Computed values

At the DFT (r2SCAN) level, SrNi (space group Cmcm) (remark: metallic, and in good metals electrons carry most of the heat) shows a B/G of 1.94, a compressional wave velocity of 3.47 km/s, a transverse sound velocity of 1.92 km/s, a mean sound velocity vm of 2.14 km/s, a Debye temp. of 216 K and a minimum lattice thermal conductivity of 0.47 W/mK.